Computed values

Calculations on Y on In's site in zinc-blende InP (space group F-43m) (charge 0, atom: In with 4 P at 2.55 to 2.56 Å, 4.2 Å from the defect) with r2SCAN yield a ground-state q_Bader(In) of 0.82 e and a shift in the QTAIM atomic charge of In from its value in the defect-free crystal of 0.00 e.

With r2SCAN, we obtain for Ca on Ga's site next to In on Ga's site in β-Ga2O3 (space group C2/m) (charge -1, on the Ga site with 6 O at 1.94 to 2.07 Å, atom: In with 6 O at 2.08 to 2.22 Å, part of the defect) a ground-state q_Bader(In) of 1.97 e.

Calculations on a surface In atom (bonded to 4 O, and to F of the adsorbate; 1.0 Å below the adsorbate-free surface's top heavy atom) beside reacted F2 (split into 2 × F (on In)) on In2O3(111) (bixbyite, clean surface) (coverage 0.56 per nm²) with r²SCAN on r²SCAN+rVV10 geometries (remark: other products may be lower) yield a ground-state partial charge on In from Bader analysis of 1.92 e and a net Bader charge of the core-ionized indium atom, core-hole charge included of 2.32 e.

Calculations on In diffusion by exchange with a vacancy in iridium monosilicide (IrSi) (space group Pnma, #62) (on Si's site, paired with a vacancy of Si, axes b < a < c) with r2SCAN yield a Bader charge on In at the saddle point of 0.85 e, a μ(In) at the transition state of 0 μB, a relaxation volume at the saddle point of 6.6 Å^3, a closest In-Ir contact in the saddle-point configuration of 2.62 Å and a closest In-Si contact in the saddle-point configuration of 2.78 Å.

With r2SCAN, we obtain for a Sc-for-Ga substitution complexed with an In-for-Ga substitution in wurtzite gallium nitride (space group P63mc, #186) (charge 0, atom: In with 4 N at 2.10 to 2.11 Å, part of the defect) a ground-state q_Bader(In) of 1.53 e.